Simulation summary

| Compound | Symmetry | System | Functional | Remark | Total spin moment ms of the cell [μB] | Largest local spin magnetic moment μ_spin [μB] |
|---|---|---|---|---|---|---|
| Cs₂AgF₅ | P4/mmm, No. 123 | Ba_Cs defect, 12.5% Ba | PBEsol | doubtful: the cells may be in different spin or electronic states, so their differences needn't come from the stated change | 5 | 0.599 |
| tetragonal STO | I4/mcm, No. 140 | Si_O defect (4-fold site), 1 in 24 | SOGGA | - | 1.999 | 0.441 |
| In5AlP2As4 | P3m1 | Ti substituting for In (site 2 of 5), 5% Ti | PBEsol | doubtful: the moment doesn't fit the electron count, so bands are partly filled on this k-mesh | 0.778 | 0.545 |
| rhombohedral BiFeO3 | R3c | Se substituting for Fe, 1 in 8 | N12 | doubtful: the moment doesn't fit the electron count, so bands are partly filled on this k-mesh | 4.585 | 3.562 |